* near-interface As vacancy at Al2O3 on cation-terminated In0.5Ga0.5As(001), 2.0 Å into the In0.5Ga0.5As from interface 1, the upper cation-terminated (001) face of In0.5Ga0.5As against Al2O3, at a site bonded to 2 Ga + 2 In: HISS (remark: one site in one model; one charge is only metastable; includes a wider rearrangement of the stack; not converged with the cell's size; the same calculation in HSE06 missed its lab check) transition level above valence band of In0.5Ga0.5As (-1/-3) 1.89 eV, transition level above valence band of In0.5Ga0.5As (-2/-3) 1.53 eV